DFT results

formula & symmetry & system & experimental value & method & remark & result \\
\hline
Nb$_{3}$V$_{2}$Zn & Cmmm & - & - & PET-OMAD-S (machine-learned potential) & - & shear modulus (Hill average) 37.03 GPa; Young's modulus (Hill average) 102.9 GPa; highest zone-centre vibration of the computed cell 254.3 cm⁻¹; energy of mixing from V5Zn and Nb5Zn in the Cmmm structure 21.23 meV/atom; Poisson's ratio (Hill average) 0.389; longitudinal speed of sound in a polycrystal 5.043 km/s \\
Al$_{3}$GaN$_{2}$AsSb & Pmm2 & - & - & r²SCAN & - & calculated band gap 0.00 eV \\
ordered In$_{0.25}$Ga$_{0.5}$Al$_{0.25}$As & Amm2 & -1% [100] uniaxial strain & - & r²SCAN & - & volume 24.0 Å³/atom \\
ordered ZnSe$_{0.8}$Te$_{0.2}$ & R3m & - & - & r2SCAN+D3(BJ) & - & calculated smallest direct gap 0.979 eV \\
Mg$_{3}$Y$_{2}$Zr & P4/mmm & - & - & PET-OMAD-S (machine-learned potential) & without LO-TO splitting & highest zone-center phonon frequency 239 cm-1 \\
ordered Cs$_{0.5}$K$_{0.5}$InPb & P4mm & - & - & MACE-MPA-0 (machine-learned potential) & - & formation energy -0.20 eV/atom \\
Sc$_{2}$Co$_{4}$BCSi$_{2}$ & Amm2 & - & - & MACE-MPA-0 (machine-learned potential) & - & bulk modulus 144 GPa \\
ordered BeS$_{0.5}$Te$_{0.5}$ & I-42d & biaxially strained by +1.2% in the (001) plane & - & PBEsol & - & lowest optical phonon at the zone centre (negative if imaginary) 119.8 cm⁻¹; mean electronic relative permittivity 6.783; long-wavelength refractive index (mean over directions) 2.604; birefringence (extraordinary less ordinary index) -0.013 \\
alpha-bismuth oxide & P2$_{1}$/c & - & band gap 2.8 eV (approximate) & GW (G₀W₀@PBEsol) & - & calculated band gap 3.09 eV \\
Ru2Ir3Ag & P4/mmm & - & - & r2SCAN-L & - & formation energy 0.09 eV/atom \\
AgAl$_{3}$P$_{2}$Te$_{2}$ & P-4m2 & - & - & PBEsol & without LO-TO splitting & highest zone-center phonon frequency 413 cm-1 \\
gold & - & biaxially strained by +1.5% in the (111) plane & - & HSE06 & doubtful & energy relative to the unstrained cell 3.989 meV/atom \\